Calculated properties

formula; symmetry; functional; result
HfO4Se; #15; r²SCAN+D4; "lowest optic-mode frequency ω_opt,min 47 1/cm; ω_max(Γ) with LO–TO splitting 959 1/cm; combined spectral width of the hyperbolic regions 669 1/cm; lowest polar phonon frequency 90 1/cm"
HfV2O7; R-3; r²SCAN+U+rVV10; "lowest optic-mode frequency ω_opt,min 29 1/cm; ω_max(Γ) with LO–TO splitting 1063 1/cm; wavenumber span over which the real part of the dielectric function ε1 is negative, within 770 to 1250 cm⁻¹ 189 1/cm"
Al3Ga4Ge16Sr3; #218; DFT (r2SCAN); "lowest optic-mode frequency ω_opt,min 12 1/cm; frequency of the highest optical mode at q = 0 neglecting LO–TO splitting 321 1/cm; frequency of Sr vibrating in phase with its periodic images 39 1/cm"
CrO4V; #74; r²SCAN+U; lowest optic-mode frequency ω_opt,min 131 1/cm
Ba4NiO5; #71; r²SCAN+U; "lowest optic-mode frequency ω_opt,min 56 1/cm; lowest polar phonon frequency 56 1/cm; wavenumber span over which the real part of the dielectric function ε1 is negative, within 30 to 330 cm⁻¹ 44 1/cm"
Fe3Li2Na4O16P4; #2; r²SCAN+U; lowest optic-mode frequency ω_opt,min 44 1/cm